Calculated properties

otherwise H-covered Si(110), band of the Si-H stretch of SiH bonded to three Si (2 modes per cell) at the reacting site before the step Cl* + H* → HCl(g) (at two bonded surface atoms (Ge-Cl and Ge-H)), 1.3 nm² cell by r2SCAN+rVV10 → mean length of the stretching bonds 1.489 Å, Cartesian force constant between the bond's two atoms (along the bond) 16.3 eV/Å²